According to r²SCAN, a (100) slab of NiCu5 intermetallic (#12) (6.1 Å thin film) has a density of states within about 0.2 eV of the Fermi level of 0.464 states/eV per atom.
According to r²SCAN, a neutral oxygen vacancy in chromium(III) oxide chloride (#59) (24 atoms per supercell, pure elements as reference) (remark: doubtful: it includes the strain energy of another functional's geometry) has a defect formation energy of 5.27 eV.
At the GGA-PBE level, a (110) slab of magnesium cadmium zinc oxide (Mg2CdZnO4) (#99) (6.6 Å thin film) shows an electron affinity of 3.24 eV.
At the GGA-PBEsol level, the (100) surface of HfZrO4 (Pmmn) (7.2 Å film) (remark: doubtful: it includes the strain energy of another functional's geometry) shows a surface energy of 1.24 J/m2.